Computed values

calcium magnesium rhodium arsenide (Ca$_2$MgRh$_4$As$_3$) in P$\bar{4}$m2 / r²SCAN / average Bader charge of Ca: 1.42 e / average Bader charge of Mg: 1.56 e / average Bader charge of Rh: -0.76 e / average Bader charge of As: -0.45 e
indium antimonide (In$_8$Sb) in I4/mmm / r²SCAN / g(E$_F$): 0.46 per eV per atom
Sr$_2$H$_2$IBr in P4mm / r2SCAN+rVV10 / per-atom electron population of the occupied H(1s) states: 1.7 / mean energy of the filled hydrogen 1s states measured from the valence band edge: -1.13 eV / per-atom electron population of the occupied I(5p) states: 5.7 / mean energy of the filled iodine 5p states measured from the valence band edge: -1.60 eV / per-atom electron population of the occupied Br(4p) states: 5.8 / mean energy of the filled bromine 4p states measured from the valence band edge: -2.25 eV
hexagonal TmNi₃Ga₂ in P6/mmm / r²SCAN / real part of the dielectric constant at a wavelength of 633 nm: -7.9 / ε$_2$ at 633 nm: 22